DFT results

Formula & Space group & Case & Functional & Remark & Result & observed \\
\hline
AlCo$_3$Ti$_2$ & Cmmm & - & OFR2 & - & magnetic moment 0.33 Bohr magnetons per atom & - \\
AgLiPd$_2$Zr$_2$ & Amm2 & - & HSE06 & doubtful: the cell and its end members may not have kept one structure & energy relative to the composition-weighted average of ZrPdAg and ZrPdLi in their I4mm forms -19.43 meV per atom & - \\
TaBa$_2$RbO$_5$ & Immm & under biaxial strain of +0.8% in the (010) plane & LDA & - & computed direct gap E$_g$,dir 3.134 eV & - \\
TiAg$_2$S$_3$ & Cmc2$_1$ & - & GW (G₀W₀@r²SCAN) & - & computed direct gap E$_g$,dir 1.526 eV & - \\
AuCOBr & Pmmn & - & HSE06+D3 & - & min. optical phonon freq. at Γ (imag. as negative) 13.21 1/cm & - \\
W$_2$Ta$_2$CN$_3$ & Pm & - & r2SCAN & - & dimensionless electron–phonon coupling λ$_{el}$-ph 0.319; electron mean free path λ (300 K) 8.671 nm & - \\
Al$_2$CdSeTe$_3$ & P1 & +3% axial strain in the [010] direction & DD-RSH-CAM & - & computed direct gap E$_g$,dir 2.653 eV & - \\
GaIn$_3$PAs$_3$ & R3m & - & PBEsol & - & formation energy -0.19 eV/atom & - \\
HgCu$_2$CdBa & F222 & - & r2SCAN & - & atomic volume 23.2 Å3/atom & - \\
Mo$_3$NbW & R3m & - & PBEsol & without LO-TO splitting & top zone-centre optical mode 252 1/cm & - \\
tetragonal ordered CdS$_{0.25}$Se$_{0.25}$Te$_{0.5}$ & P-42m & - & PBEsol & - & θ$_D$^el 174.4 K & - \\
B20 MnSi & P2$_1$3 & - & PBEsol+SOC & - & magnetic moment 0.49 Bohr magnetons per atom & saturation moment per atom = 0.2 μB (B20, spontaneous moment per Mn; helimagnetic in zero field) \\
Al$_3$InN$_3$As & P3m1 & - & r2SCAN & - & min. optical phonon freq. at Γ (imag. as negative) 81.68 1/cm & - \\
GaInZnTe$_4$ & I$\bar{4}$ & - & HSE06 & - & computed direct gap E$_g$,dir 1.405 eV; directionally averaged hole effective mass (harmonic mean) 0.251 m_e & - \\
WB2 & Pmmn & - & HSE06 & - & density of states N(E) averaged over approximately E$_F$ ± 0.2 eV 0.121 states/eV per atom & - \\
GaInSc$_3$N$_5$ & Imm2 & - & r2SCAN & - & atomic volume 11.3 Å3/atom & - \\
NaGeO$_6$I & P312 & under biaxial strain of -2% in the (0001) plane & r2SCAN & without LO-TO splitting & top zone-centre optical mode 736 1/cm & - \\
SnCdP$_2$ chalcopyrite & - & under +6.75% shear between [001] and [100] & PBEsol & without LO-TO splitting & top zone-centre optical mode 341 1/cm & - \\
KCaI2Br & P1 & +1% biaxial strain in the (001) plane & PET-MAD-S 1.6+D3(BJ) (machine-learned potential) & - & atomic volume 41.3 Å3/atom & - \\
Cu$_2$Y$_2$Mg$_2$AsP$_3$ & Cm & - & r2SCAN & - & computed band gap 0.47 eV & - \\
AgZr$_4$ & I4/mmm & - & MACE-MPA-0 (machine-learned potential) & - & formation energy -0.04 eV/atom & - \\
ordered Mg$_{0.5}$Zn$_{0.5}$S & Pna2$_1$ & - & PBEsol & without LO-TO splitting & top zone-centre optical mode 358 1/cm & - \\
SnRb$_2$H$_6$ & Fm$\bar{3}$m & - & MGGAC & - & electron effective mass 0.43 m_e & - \\
Li2Al & C2/m & - & N12 & - & density of states N(E) averaged over approximately E$_F$ ± 0.2 eV 0.300 states/eV per atom & - \\